DFT results

Calculations on C8H16Cl2N2OPtS (P-1) with r²SCAN+rVV10 yield an average Bader volume of Cl of 31.0 Å³.
Calculations on Y3Na4SbTe8 (R-3m) with r²SCAN+rVV10 yield an average Bader volume of Na of 10.1 Å³, an average Bader volume of Y of 16.4 Å³, an average Bader volume of Sb of 24.5 Å³ and an average Bader volume of Te of 48.0 Å³.